{"compound": "wurtzite AlN", "space_group": "P63mc", "system": "O on N's site next to a vacancy of N, charge -1, spin 1/2, about Cs symmetry, nucleus: Al with 2 N at 2.01 to 2.02 Å and 1 Al at 2.61 Å, with the most spin", "method": "hybrid DFT (HSE06)", "²⁷Al quadrupolar coupling constant [MHz]": -5.87, "η_EFG": 0.71, "net unpaired spin inside the atomic Voronoi polyhedron [electrons]": 0.225, "s contribution to the site's PAW-sphere spin magnetisation [electrons]": 0.001, "net p-electron spin within the atom's projector augmented-wave sphere [electrons]": 0.043, "d-orbital spin population in the atom's PAW sphere [electrons]": 0.025}
{"compound": "orthorhombic Ta2Bi2SrO9", "space_group": "Cmc21, #36", "system": "Pb_Bi defect", "method": "r2SCAN with HSE06 band edges", "remark": "a further charge may be stable; this method missed its lab check", "stable dopant charge state q (the only one) [e]": -1}
{"compound": "the reaction CHCCHCHCCHO* → CHCCHCHC* + HCO* on W(110)", "method": "harmonic transition-state theory on r2SCAN+rVV10//rev-vdW-DF2", "remark": "the same calculation in rev-vdW-DF2 missed its lab check on barriers", "log10 of the forward rate constant in s⁻¹ at 200 °C": 4.6, "log10 of the forward rate constant in s⁻¹ at 300 °C": 6.1, "log10 of the forward rate constant in s⁻¹ at 400 °C": 7.2, "lg(k_rev/s⁻¹) at 300 °C, site-normalised, unit coverages": 0.4}
{"compound": "Cl_O in a-InGaZnO4 (cooling rate 3 K/ps)", "system": "charge -1, as a chloride ion, with two electrons trapped near it, with Cl bonded to Ga at 2.52 Å, Ga at 2.58 Å", "method": "DFT (r2SCAN)", "remark": "a learned potential made the glass", "highest harmonic vibrational frequency of the defect atoms (host fixed) [cm⁻¹]": 242, "net Bader charge of that chlorine atom [e]": -0.70}
{"compound": "amorphous SiO2 with 4.1 OH per nm²", "system": "reaction OH* + CF3COOH → O2CCF3* + H2O (surface group's replacement), 1.45 nm² cell", "method": "r2SCAN+rVV10", "remark": "not checked against measurements; one patch of a glass that a learned potential made", "adsorption energy before reaction (negative if bound) [eV]": -1.03, "reaction energy from separated reactants to separated products [eV]": 0.07, "reaction energy from separated reactants to separated products, best site found [eV]": -0.07, "ΔE_rxn from the separated reactants to the adsorbed products, prior to desorption [eV]": -0.48, "energy needed to release the adsorbed product into the gas phase [eV]": 0.56}
{"compound": "Si(001)-2x1 with a chemisorbed H layer", "system": "band of the scissor of SiH2 bonded to two Si (one mode per cell) at the reacting site before the step H* + H* → H2(g) (with both atoms from the first of two neighbouring top atoms that aren't dimerised (SiH-H and GeH-H); each site atom also has an outer H), computational cell 2.4 nm² in area", "method": "r2SCAN+rVV10", "remark": "not checked against measurements; this method's intensities are noisy on Si and Ge, and weak ones by twofold or more", "IR intensity per cell with the field normal to the surface [km/mol]": 14}
{"compound": "gaseous NbO2F", "system": "name: fluorodioxoniobium", "method": "binary-encounter-Bethe (BEB) theory on Hartree-Fock orbitals with an ωB97M-V threshold", "remark": "not checked against measurements; Hartree-Fock's electronic state may differ from DFT's", "total electron ionization cross section at 100 eV [Å²]": 7.47, "total electron ionization cross section at 200 eV [Å²]": 6.61, "total electron ionization cross section at 500 eV [Å²]": 4.23, "total electron ionization cross section at 1000 eV [Å²]": 2.66}
{"compound": "aqueous cleavage of the Si-C bond of Si(OH)3-CH2OH (a cluster model of a low-k film, as made or after a plasma) by OH⁻", "system": "3 additional explicit water molecules, 1 M etchant, associative mechanism", "method": "ωB97M-V/SMD//B3LYP-D4", "remark": "this method missed its lab check", "electronic part (gas phase) of the Gibbs activation barrier at 25 °C [kJ mol⁻¹]": 97.5, "continuum solvation component of the Gibbs free energy barrier at 25 °C [kJ mol⁻¹]": 16.6, "ΔZPVE term in ΔG‡ (25 °C) [kJ mol⁻¹]": -5.3, "thermal enthalpy contribution to the Gibbs free energy of activation at 25 °C [kJ mol⁻¹]": -1.1, "entropic contribution (−TΔS‡) to the Gibbs free energy of activation at 25 °C [kJ mol⁻¹]": 2.6}